Calculated properties

r²SCAN run on Ag3Bi4O12 [Im-3], neutral O monovacancy, O-rich growth conditions finished: formation energy = 0.58 eV
r²SCAN run on Cd9In14GeS32 (01-18) surface [R3m] finished: surface energy = 0.47 J/m²
r²SCAN run on Mn2AlC (20-21) surface [P63/mmc] finished: surface energy = 1.78 J/m²
r²SCAN run on La4Si4O13 (100) surface [P21] finished: ionization potential = 4.20 eV
r²SCAN run on Sc13Zr3N16 [I4/mmm], spin polarization neglected finished: formation energy = -2.17 eV per atom
HSE06 run on NdSm2Ta3O12 [P2/c] (remark: 4f levels left out) finished: calculated band gap = 5.61 eV
r²SCAN run on NdBO3 (010) surface [Pnma], against: SiC (remark: about 1.6 eV more on a face of like energy; 4f levels left out) finished: barrier for electrons from cubic SiC without a hybrid = 2.43 eV
r²SCAN run on C14 TbMg2 finished: shear modulus = 25 GPa, Young's modulus = 63 GPa
r2SCAN+rVV10 run on Cs11InNb4Te4S12 [P1] finished: net magnetic moment = 0.00 μB per atom
HSEsol run on Ag4PbMg7Ga4Se16 [P-4], anion: Se finished: energy of hydrolysis to H2Se = -0.22 eV per H₂O
r²SCAN run on Mg2Zn14Ge16AsN31 [P1], spin polarization neglected finished: formation energy = -0.33 eV per atom
r²SCAN run on LiMgCdAlO4 [Pc] finished: net magnetic moment = 0.00 μB per atom